Simulation summary

[DFT (PBEsol)] K2YCuI6 (Fm-3m): calculated lowest direct bandgap = 2.219 eV